Calculated properties

compound, symmetry, system, method, remark, result
Al2InP3, "P6322, No. 182", -, TM, -, electronic density of states near the Fermi level (within about 0.4 eV) 0.292 states/eV per atom
Pt3Zn, "Fmmm, No. 69", -, DFT-r2SCAN, -, electronic density of states near the Fermi level (within about 0.4 eV) 0.941 states/eV per atom
La4Co3IrGe4, "I-42m, No. 121", -, DFT-HSE06, -, electronic density of states near the Fermi level (within about 0.4 eV) 0.402 states/eV per atom; spin polarisation of the electronic states near the Fermi level 6.64 %; largest on-site spin moment 1.941 μ_B
TiV2Co6Sn3, Immm, at 16 GPa, DFT-PBEsol, -, electronic density of states near the Fermi level (within about 0.4 eV) 0.971 states/eV per atom; spin polarisation of the electronic states near the Fermi level 5.12 %; largest on-site spin moment 0.961 μ_B
Mn2Mo, "Fmmm, No. 69", -, r2SCAN+rVV10, doubtful, electronic density of states near the Fermi level (within about 0.4 eV) 0.881 states/eV per atom; spin polarisation of the electronic states near the Fermi level -35.24 %; largest on-site spin moment 3.234 μ_B
Ti2Ir2RhPt3, "Fmmm, No. 69", -, DFT-r2SCAN, -, electronic density of states near the Fermi level (within about 0.4 eV) 0.494 states/eV per atom; highest Γ-point phonon frequency of the simulation cell 237.7 cm-1; excess enthalpy over a mechanical mixture of P4/mmm TiIrPt2 and P4/mmm TiIrRh2 -21.79 meV per atom
CuGe2As3, Cm, -, HSEsol, -, electronic density of states near the Fermi level (within about 0.4 eV) 0.056 states/eV per atom
Bi2Pd, "C2/m, No. 12", -, DFT-r2SCAN, -, electronic density of states near the Fermi level (within about 0.4 eV) 0.420 states/eV per atom
BaScP, "P4/nmm, No. 129", -, HISS, -, electronic density of states near the Fermi level (within about 0.4 eV) 0.464 states/eV per atom
Mg2MnHf3Ir6, "Immm, No. 71", -, DFT (LDA), -, electronic density of states near the Fermi level (within about 0.4 eV) 0.355 states/eV per atom; spin polarisation of the electronic states near the Fermi level -6.45 %; largest on-site spin moment 3.715 μ_B
W3ZnCd2Al6, Fmmm, -, DFT-PBEsol, doubtful: it relaxed to a cell whose proportions differ from the given one's by over 8%, electronic density of states near the Fermi level (within about 0.4 eV) 0.170 states/eV per atom; polycrystalline shear modulus in the Voigt-Reuss-Hill approximation 93.71 GPa; Young's modulus E in the Hill approximation 233.6 GPa; highest Γ-point phonon frequency of the simulation cell 373.1 cm-1; excess enthalpy over a mechanical mixture of I4/mmm WZnAl2 and I4/mmm WCdAl2 10.11 meV per atom; VRH Poisson's ratio 0.246
WTe3Se8, "R-3m, No. 166", -, rVV10, -, electronic density of states near the Fermi level (within about 0.4 eV) 0.402 states/eV per atom; polycrystalline shear modulus in the Voigt-Reuss-Hill approximation 13.03 GPa; Young's modulus E in the Hill approximation 34.38 GPa; elastic stiffness c11 78.20 GPa; elastic stiffness c12 29.30 GPa; elastic stiffness c13 14.65 GPa
NiSe2, "P-3m1, No. 164", -, HSE06+D3(BJ), -, electronic density of states near the Fermi level (within about 0.4 eV) 0.331 states/eV per atom
La6Sb3Se2S, "C2/m, No. 12", "+3% [010] uniaxial strain, lateral dimensions fixed", DFT-PBEsol, -, electronic density of states near the Fermi level (within about 0.4 eV) 0.483 states/eV per atom; elastic strain energy 12.52 meV per atom; uniaxial stress (tension positive) 4.140 GPa
TiTe, Pnma, -, OFR2, -, electronic density of states near the Fermi level (within about 0.4 eV) 0.718 states/eV per atom
CuAg7Ge, "Imm2, No. 44", -, optB88-vdW, -, electronic density of states near the Fermi level (within about 0.4 eV) 0.279 states/eV per atom